DFT results

B$_6$P$_5$N in P31m | PET-MAD-S 1.6 (machine-learned potential) | θ$_D$ from the mean sound velocity 1125 K
CoPd in P-6m2, (11-20) surface, 5.3 Å film | PBEsol | workfunction 4.65 eV
AgLi in P4/mmm | PBEsol | direction-averaged Drude plasma frequency 7.668 eV | intraband plasma frequency ω$_p$ (E ∥ ab) 7.665 eV | c-axis unscreened plasma energy 7.673 eV | direction-averaged ρλ 9.390 10⁻¹⁶ Ω m² | bulk resistivity × MFP, basal plane 9.472 10⁻¹⁶ Ω m² | product of resistivity and electron mean free path along the c direction 9.231 10⁻¹⁶ Ω m²
Bi2InSbS2Te4, neutral Bi-on-Te antisite (site 4 of 4) in a sheet, 20-atom cell | PBEsol (remark: doubtful) | M$_{tot}$ per cell 0.326 Bohr magnetons | largest on-site spin moment 0.057 Bohr magnetons
WHfO$_4$ in Cmmm | r2SCAN (remark: doubtful) | DOS within ~0.4 eV of E$_F$ 0.587 states/eV per atom
Al$_6$Co, (100)-oriented film, approx. thickness: 9 Å, orientation: {310} (parent cubic basis), substitution: Fe for outermost Al | r2SCAN+rVV10 (remark: doubtful) | workfunction 4.47 eV
ordered GaP$_{0.5}$As$_{0.5}$(100) in P$\bar{4}$m2, film thickness 17.7 Å | PBEsol | specific surface energy 0.77 J m-2
vulcanite CuTe in Pmmn, 2D sheet, layer number N = 1 | rVV10 | calculated VBM–CBM gap 0.00 eV